formula; space group; case; theory; remark; result
Mo2WAl3O12; C2/m; -; CHGNet 0.3.0 (machine-learned potential); -; bulk modulus K 156 GPa
RhLaC2; P41; Ni_Rh, substitution level 1/8; HSE06 hybrid DFT; -; calculated highest occupied to lowest unoccupied eigenvalue gap 0.000 eV
Ge3Si7C2; Cm; S_C (next to 2 Ge and 2 Si), substitution level 1/6; HSE06 hybrid DFT; -; DOS near EF (about ±0.4 eV) 0.095 states/eV per atom
Sr4SeTe3; Cmmm; -; AM05; doubtful; CBM effective mass 0.31 mₑ